Calculated properties

At the DFT-PBE level, Cd2SnO4 (space group Pbam) shows an E − E(Imma) of 0.31 meV atom⁻¹. At the DFT-PBEsol level, hexagonal YAlO3 (space group P63/mmc) shows an E − E(Imma) of 83.19 meV atom⁻¹. According to DFT (LDA), WMo (space group Cmmm) (remark: doubtful: it includes the strain energy of another functional's geometry) has an E − E(Imma) of 3.88 meV atom⁻¹. According to revTPSS, CuIn (space group Pm-3m) (remark: doubtful: it includes the strain energy of another functional's geometry) has an E − E(Imma) of 7.84 meV atom⁻¹. According to DFT-r2SCAN, tetragonal barium metaplumbate (space group I4/mcm) (remark: doubtful: it includes the strain energy of another functional's geometry) has an E − E(Imma) of 1.17 meV atom⁻¹. At the DFT-PBE level, YAlSe3 (space group P63/mmc) (remark: doubtful: it includes the strain energy of another functional's geometry) shows an E − E(Imma) of -54.53 meV atom⁻¹. At the MEAM (force field) level, CoFe (space group Imma) (starting from the C2/m structure) shows an E − E(Imma) of 0.00 meV atom⁻¹. According to SevenNet-0 (machine-learned potential), MgSn2O4 (space group R3m) has an E − E(Imma) of 113.0 meV atom⁻¹. According to SevenNet-l3i5+D3(BJ) (machine-learned potential), lanthanum aluminate (space group I4/mcm) has an E − E(Imma) of 0.57 meV atom⁻¹. At the DFT (LDA) level, orthorhombic perovskite strontium zirconate (space group Pnma) (remark: doubtful: it includes the strain energy of another functional's geometry) shows an E − E(Imma) of -7.64 meV atom⁻¹. According to DFT-PBE, BaSnO3 (space group Imma) (started as Pnma) (remark: doubtful: it includes the strain energy of another functional's geometry) has an E − E(Imma) of -0.03 meV atom⁻¹. According to DFT (LDA), vanadium disulfide (space group Pa-3) (remark: doubtful: it includes the strain energy of another functional's geometry) has an E − E(Imma) of -69.58 meV atom⁻¹. At the DFT-PBE level, LaTiNO2 (space group I212121) (remark: doubtful: it includes the strain energy of another functional's geometry) shows an E − E(Imma) of -54.05 meV atom⁻¹.